Formula	Space group	Case	Method	Remark	Result	experiment
Ta3VOs4Ir4Zn4	P-43m	-	r2SCAN	-	calculated band gap 0.00 eV	-
Sc<sub>2</sub>YGe<sub>6</sub>SbTe<sub>12</sub>	C2/m	-	r2SCAN+rVV10	-	volume 29.8 Å³ per atom	-
Ba<sub>13</sub>Au<sub>14</sub>Bi<sub>14</sub> intermetallic	P-3	(2-1-11) face	r2SCAN	-	surface energy 0.54 J/m²	-
YIr<sub>3</sub> intermetallic	Pm-3m	neutral vacancy on the Ir sublattice	r2SCAN	-	change of the net moment by a vacancy 0.00 μB	-
Ti<sub>3</sub>Al<sub>2</sub>Bi intermetallic	P4/nmm	-	r2SCAN	-	bulk modulus 53 GPa	-
Ti<sub>2</sub>TaNb<sub>2</sub>O<sub>19</sub>P<sub>3</sub>	P2/c	-	r2SCAN	-	shear modulus 75 GPa; Young's modulus 187 GPa	-
Cs2Ba4CuZn4Ge4Si25	I-4	-	r2SCAN	-	energy above competing phases 24 meV/atom; states at Fermi level 0.27 per eV per atom	-
Ba3Fe2Ta6O21	C2/c	-	r2SCAN+U	-	bulk modulus 144 GPa	-
Cd<sub>3</sub>Te<sub>2</sub>Se(010) surface	Cc	-	r2SCAN+rVV10	-	semilocal electron affinity 4.59 eV; semilocal ionisation energy 5.64 eV	-
V<sub>2</sub>Cr<sub>2</sub>Tl<sub>3</sub>RbCl<sub>10</sub>F<sub>2</sub>(011) surface	P1	-	r2SCAN	may be polar	surface energy 0.37 J/m²	-
chalcopyrite zinc tin arsenide	-	-	HSE06	-	formation energy -0.25 eV per atom	formation enthalpy = -58.6 kJ/mol
magnesium palladium zirconium oxide Mg<sub>20</sub>PdZr<sub>9</sub>O<sub>40</sub>	C2/m	-	PBE0	-	magnetic moment 0.00 μB per atom	-